Simulation summary

Mg6In2N (Fm-3m) by PBEsol -> volume 19.1 Å³/atom